Calculated properties

HfVCAs [P-3m1, No. 164] by r2SCAN => absolute value of the nuclear quadrupole coupling constant of vanadium 0.187 MHz, highest V NQR frequency 0.040 MHz, zz component of the As electric-field-gradient tensor in its principal axis system -6.78 ×10²¹ V/m², η of the EFG at As 0.00, absolute value of the nuclear quadrupole coupling constant of arsenic 51.0 MHz, highest As NQR frequency 25.5 MHz
MnCoZn2 intermetallic [I4/mmm, No. 139] by r2SCAN => formation enthalpy -0.14 eV atom⁻¹
LiCaMgGa intermetallic [F-43m, No. 216] by r2SCAN => average volume per atom 21.4 Å^3/atom
BiInSbO6 [P42nm, No. 102] by HSE06 => computed band gap 0.00 eV
W2CoRh [I4/mmm] by r2SCAN => small-sphere absorption in water over the 400–700 nm range 9.0 μm²/μm³, small-sphere absorption in water over the 700–1350 nm range 3.1 μm²/μm³
Sr4AgSn8 intermetallic [Pmm2, No. 25] by r2SCAN => plasma frequency 4.71 eV, r.m.s. Fermi speed 7.38 ×10⁵ m/s, resistivity–mean free path product (ρλ) 17.9 ×10⁻¹⁶ Ω m², lowest Drude plasma frequency 1.84 eV, largest principal plasma frequency 5.83 eV, resistivity–mean free path product along the best axis 12.3 ×10⁻¹⁶ Ω m²
Pd15AgSn4 [P4/mmm] by r2SCAN => Fermi-level DOS projected onto Pd 4d orbitals (per eV per Pd atom) 0.59, Fermi-level DOS projected onto Ag 4d orbitals (per eV per Ag atom) 0.20, Fermi-level DOS projected onto Sn 5s orbitals (per eV per Sn atom) 0.11, Fermi-level DOS projected onto Sn 5p orbitals (per eV per Sn atom) 0.20
calcium manganese oxide CaMn4O8 [P-1, No. 2] by HSE06 => largest absolute integrated magnetization in any Mn atomic sphere 3.29 μ_B